We ran GFN1-xTB (tight binding) on GaAl3P3Sb (Amm2) and found that its average volume per atom is 22.4 Å^3/atom. We ran PBEsol+D3(BJ) on GaAl₄As₅ (I4̄m2) and found that its average volume per atom is 22.7 Å^3/atom.